DFT results

- tungsten disilicide (WSi2), [3-31] step on the (110) surface, C11b structure, unreconstructed, one layer high, from the vicinal (3 2 -3) surface with terraces 5.7 Å wide, mean over the Si atoms with 8 neighbours within 3.13 Å: DFT-PBEsol z − z_bulk (z along the outward normal of the vicinal surface) 0.00 Å, average relative bond-length change Δd/d_bulk -0.9 %
- ruthenium aluminide (RuAl) [Pm-3m, cubic], step along [011] on the Al-terminated (100) surface, unreconstructed, one layer high, from the vicinal (6 -1 1) surface with terraces 12.6 Å wide, lowest-energy edge termination in PBEsol at midway chemical potentials, whose least coordinated atom is Al with 6 neighbours, stoichiometric, for the Al atom with 10 neighbours within 3.09 Å: DFT-PBEsol z − z_bulk (z along the outward normal of the vicinal surface) 0.00 Å, average relative bond-length change Δd/d_bulk -0.5 %
- rhodium (Rh) [Fm-3m, cubic], [011] step on the (100) surface, unreconstructed, one layer high, from the vicinal (7 -1 1) surface with terraces 9.3 Å wide, for the Rh atom with 10 neighbours within 3.20 Å: DFT-PBEsol z − z_bulk (z along the outward normal of the vicinal surface) 0.05 Å, average relative bond-length change Δd/d_bulk -0.3 %, centre of the occupied d band (εd − EF) -2.73 eV
- silicon (Si) [Fd-3m, cubic], (100)-oriented surface, 19.0 Å slab, relaxed in the 1×1 cell, cut between atomic planes 1.36 Å apart, for the Si atom 1.18 Å below the outermost atom: DFT (r2SCAN) vertical shift from the bulk lattice site (positive towards the vacuum) 0.02 Å, lateral atomic relaxation from the bulk-truncated position 0.01 Å, q_Bader -0.10 e, d_min(Si-Si) 2.358 Å
- titanium dioxide (TiO2) [P42/mnm, tetragonal], (110)-oriented surface, rutile-type structure, 16.3 Å slab, relaxed in the 1×1 cell, cut between atomic planes 0.71 Å apart, with O outermost on both sides, for the O atom 1.10 Å below the outermost atom: DFT (r2SCAN) (remark: may depend on the slab's thickness) vertical shift from the bulk lattice site (positive towards the vacuum) 0.16 Å, lateral atomic relaxation from the bulk-truncated position 0.06 Å, q_Bader -1.21 e, minimum O-Ti distance 1.941 Å
- CoSi2, B step (close-packed, with a triangular microfacet) on the (111) surface, fluorite structure, unreconstructed, terrace ending in a whole Si-Co-Si layer, one layer high, from the vicinal (221) surface with terraces 10.8 Å wide, lowest-energy edge termination in PBEsol at midway chemical potentials, whose least coordinated atom is Co with 6 neighbours, stoichiometric, mean over the Si atoms with 6 neighbours within 2.76 Å: DFT-PBEsol z − z_bulk (z along the outward normal of the vicinal surface) -0.12 Å, average relative bond-length change Δd/d_bulk -1.9 %
- cobalt aluminide (CoAl) [Pm-3m, cubic], (111)-oriented surface, 16.3 Å slab, relaxed in the 1×1 cell, cut between atomic planes 0.81 Å apart, with Al outermost on one side and Co on the other, on the side cut with Co outermost, for the Co atom 1.45 Å below the outermost atom: DFT (r2SCAN) (remark: r2SCAN probably overstates the clean faces' magnetism) vertical shift from the bulk lattice site (positive towards the vacuum) 0.07 Å, lateral atomic relaxation from the bulk-truncated position 0.00 Å, q_Bader -1.58 e, minimum Co-Al distance 2.429 Å, atomic moment μat 0.64 Bohr magnetons
- barium titanate (BaTiO3) [P4mm, tetragonal], (100)-oriented surface, tetragonal perovskite structure, 15.9 Å slab, relaxed in the 1×1 cell, cut between atomic planes 1.99 Å apart, with Ti and O outermost on one side and Ba and O on the other, on the side cut with Ti and O outermost, for the Ba atom 1.93 Å below the outermost atom: DFT (r2SCAN) (remark: in r2SCAN the structure is unstable, or nearly so, even before it's strained; may depend on the slab's thickness) vertical shift from the bulk lattice site (positive towards the vacuum) 0.09 Å, lateral atomic relaxation from the bulk-truncated position 0.02 Å, q_Bader 1.57 e, minimum Ba-O distance 2.708 Å